DFT results

1. orthorhombic molybdenum carbide (Mo2C) (Pbcn, No. 60), ruthenium interstitial (Ru_i): PBEsol on r²SCAN geometries (remark: not checked against measurements; a lower, disordered structure isn't counted) solution energy (against bulk Ru) 5.43 eV
2. amorphous SiBCN with 8% H (modelled as Si28B24N54C8H10), one CO2 molecule, at one cell's lowest site, centred 3.12 Å from the nearest atom of the undisturbed glass, closest contact O to H 2.53 Å: r²SCAN on r²SCAN+rVV10 geometries (remark: not checked against measurements; the glass is a bond-switching model; for the intact gas, which may also react with the glass) solution energy (from the free gas, negative if bound) -0.27 eV
3. cubic Mo (Im-3m, No. 229), lithium at a substitutional site (Li_Mo): optB86b-vdW on r²SCAN geometries (remark: not checked against measurements) solution energy (against bulk Li) 1.11 eV
4. TiAlN2 (I41/amd), Sn on N's site, an ordered alloy: RPBE on r²SCAN geometries (remark: not checked against measurements) solution energy (against bulk Sn and N2) 12.27 eV
5. Ca dissolved interstitially in a-SiCN:H with 39% H, +2 charge state, Fermi level at the middle of the gap, averaged over supercells using the most stable site in each: r²SCAN (remark: not checked against measurements; the glass is a bond-switching model; the glass settled further in some cells) solution energy (against bulk Ca) 0.20 eV, solution energy (against a free Ca atom) -1.91 eV
6. Ti2AlC (P63/mmc), Si on Ti's site: RPBE on r²SCAN geometries (remark: not checked against measurements) solution energy (against bulk Si and bulk Ti) 2.78 eV
7. an extra Al atom in hydrogenated amorphous silicon nitride (SiN:H) with 20% H, charge +3, Fermi level at mid-gap, mean over cells' lowest sites: r²SCAN+rVV10 on r²SCAN geometries (remark: not checked against measurements; the glass is a bond-switching model; the guest binds to a flaw of the glass in some cells) solution energy (against bulk Al) 2.46 eV, solution energy (against a free Al atom) -1.28 eV
8. interstitial Zn in amorphous Al2O3, charge state q = 0, lowest-energy site per supercell, averaged over supercells: HSE06 on r²SCAN geometries (remark: not checked against measurements; a learned potential made the glass) solution energy (against a free Zn atom) 0.81 eV
9. cubic CoAl intermetallic (Pm-3m, No. 221), oxygen interstitial (O_i), energetically preferred site, O with 2 Co and 4 Al neighbors, H2O as the O source, H2 released: RPBE on rescaled r²SCAN geometries (remark: not checked against measurements; run without spin, though r2SCAN would give the crystal moments) solution energy (without zero-point energy) 2.75 eV, solution energy (with zero-point energy from r2SCAN) 2.53 eV
10. cubic W (Im-3m, No. 229), bound vacancy–bromine pair, Br neighboring 14 W, incl. vacancy formation, μ_Br from HBr with H2 as product: r²SCAN (remark: not checked against measurements) solution energy (without zero-point energy) 5.51 eV, solution energy (with zero-point energy) 5.49 eV
11. tetragonal molybdenum silicide (MoSi2) (I4/mmm, No. 139), zinc incorporated on the molybdenum sublattice (Zn_Mo): r²SCAN (remark: not checked against measurements; may not be converged with the cell's size) solution energy (against bulk Zn and bulk Mo) 4.15 eV
12. organosilicate glass (SiCOH) with two methyl groups to three Si (modelled as Si27C18O45H54), one H2O molecule, at one cell's lowest site, centred 2.75 Å from the nearest atom of the undisturbed glass, closest contact H to O 2.10 Å: rev-vdW-DF2 on r²SCAN+rVV10 geometries (remark: not checked against measurements; the glass is a bond-switching model) solution energy (from the free gas, negative if bound) -0.54 eV
13. hydrogenated amorphous silicon-carbon alloy (a-SiC:H) with 42 at.% H (model composition Si40C44H60), one HF molecule, guest in the most stable position of one cell, its centre 2.22 Å from the nearest atom of the empty glass, nearest guest–host pair H–H at 1.45 Å: r²SCAN+rVV10 (remark: not checked against measurements; the glass is a bond-switching model) solution energy (from the free gas, negative if bound) -0.37 eV, zero-point correction to the solution energy 0.06 eV
14. non-crystalline Si4O5N2, one Xe atom, lowest-energy site in one cell, centered 3.17 Å from the nearest atom of the pristine glass, shortest contact Xe–O 3.25 Å: PBE0-D3(BJ) on r²SCAN+rVV10 geometries (remark: not checked against measurements; a learned potential made the glass) solution energy (from the free gas, negative if bound) -0.25 eV
15. cubic Au (Fm-3m, No. 225), hydrogen interstitial (H_i), lowest-energy site, H referenced to gas-phase H2: RPBE on rescaled r²SCAN geometries solution energy (without zero-point energy) 1.03 eV, solution energy (with zero-point energy from r2SCAN) 1.03 eV
16. tetragonal CuAl2 intermetallic (I4/mcm, No. 140), bound N–vacancy pair, with the vacancy on the Cu site,, N coordinated by 4 Al, vacancy formation energy included, N from NH3 releasing H2, removed Cu referenced to elemental Cu: RPBE on rescaled r²SCAN geometries (remark: not checked against measurements) solution energy (without zero-point energy) 0.84 eV, solution energy (with zero-point energy from r2SCAN) 0.44 eV